Calculated properties

Task: estimate the PET-MAD-S 1.6+D3(BJ) (machine-learned potential) result for ordered CuInSe0.5S0.5Te (space group C2, No. 5).
Answer: bulk elastic modulus 58 GPa

Task: estimate the HSE06 result for MgSc2CSb (space group P4/mmm).
Answer: bulk elastic modulus 100 GPa

Q: What does PBEsol give for SrSnTe2 (space group R-3m, No. 166)?
A: The bulk elastic modulus is 40 GPa.

Task: estimate the PBEsol result for BaZnSbH (space group P3m1, No. 156).
Answer: bulk elastic modulus 47 GPa

Q: What does HSE06 give for ordered Cs0.4Na0.6H (space group C2/m, No. 12)?
A: The bulk elastic modulus is 14 GPa.

Task: estimate the HSE06 result for W2RuNi (space group Pmm2, No. 25).
Answer: bulk elastic modulus 312 GPa

Q: What does PBEsol give for ordered Ge0.2Si0.8 (space group Imma, No. 74)?
A: The bulk elastic modulus is 89 GPa.

Q: What does MACE-MPA-0 (machine-learned potential) give for HfRu2B2 (space group I4/mmm, No. 139)?
A: The bulk elastic modulus is 228 GPa.

Q: What does SevenNet-0 (machine-learned potential) give for V5Au (space group Cmmm, No. 65)?
A: The bulk elastic modulus is 189 GPa.

Task: estimate the PBEsol result for Ba2TiTaO6 (space group Fm-3m).
Answer: bulk elastic modulus 181 GPa

Q: What does rVV10 give for ZrNbGeS6 (space group P3m1, No. 156)?
A: The bulk elastic modulus is 42 GPa.

Q: What does PBEsol give for KAlC2O6 (space group R-3, No. 148)?
A: The bulk elastic modulus is 65 GPa.

Task: estimate the PET-OMAD-S (machine-learned potential) result for ordered Mg0.5Zn0.5Se (space group Pmn21, No. 31) (remark: doubtful: it relaxed to a cell whose proportions differ from the given one's by over 8%).
Answer: bulk elastic modulus 43 GPa

Q: What does PET-OMAD-S (machine-learned potential) give for TlCu3S2 (space group P-3m1)?
A: The bulk elastic modulus is 20 GPa.

Q: What does PET-OMat-S (machine-learned potential) give for ordered HfTa0.5Nb0.5Si0.5Ge0.5 (space group C2/c, No. 15)?
A: The bulk elastic modulus is 157 GPa.

Q: What does HSE06 give for ordered NbMo2.5W0.5 (space group I4/mmm, No. 139)?
A: The bulk elastic modulus is 270 GPa.